crystal; space group; system; method; minimum Fe–As interatomic distance in charge state +2 [Å]; minimum Fe–As interatomic distance in charge state +1 [Å]
In3AlAs4; P-43m, No. 215; Fe_i, an ordered alloy; r²SCAN+rVV10; 2.48; 2.45